formula & case & method & remark & on-site spring constant k$_{min}$ of sodium in the most compliant direction [eV/Å²] & on-site IFC of Na (intermediate axis) [eV/Å²] & largest eigenvalue of the on-site force-constant matrix of Na [eV/Å²] \\
\hline
4H-SiC & $\mathrm{Na_{i}}$, 4H polytype, charge +1 & HSE06 hybrid DFT & from a small supercell, whose images affect the defect strongly & 16.7 & 24.2 & 24.2 \\